DFT results

We ran r²SCAN on SmAsSe (space group P4/nmm) (remark: has imaginary modes; without LO-TO splitting) and found that its highest zone-center phonon frequency is 181 cm⁻¹.